Calculated properties

According to r2SCAN+rVV10, Ga2GeI2 (I-4m2) has an atomic volume of 31.4 A^3/atom.